We ran r2SCAN on tetragonal Pd₅MgTe [P4/mmm] and found that its middle principal plasma frequency normalised by the highest is 0.74, its planar-surface α_s is 35 %, its visible light transmission (VLT) at 10 nm film thickness is 22 %, its negative of the ratio of the real to the imaginary part of the permittivity at 633 nm is 0.52, its optical reflectivity at a wavelength of 633 nm is 66 % and its absolute reflectance anisotropy between polarizations at 633 nm is 5 points.

When orthorhombic GaNb₆C₄ [Cmcm] is calculated with r2SCAN, the middle principal plasma frequency normalised by the highest is 0.97, the planar-surface α_s is 43 %, the visible light transmission (VLT) at 10 nm film thickness is 22 %, the negative of the ratio of the real to the imaginary part of the permittivity at 633 nm is 0.00, the optical reflectivity at a wavelength of 633 nm is 52 % and the absolute reflectance anisotropy between polarizations at 633 nm is 2 points.